Computed values

When the V(Zn)–N(O) center in zinc oxide (ZnO) (q = +1, point group C1) is calculated with r2SCAN (remark: the defect's name may not fit its relaxed structure), the length of the defect's N-O bond is 1.241 Å and the total spin moment m_spin is 2 μB. When the Zr(La)–N(O) center in hexagonal La2O3 in P-3m1 (charge state +3, 4-fold coordinated O site, C1 symmetry) is calculated with RPBE at r²SCAN's lattice, the length of the defect's N-O bond is 1.380 Å.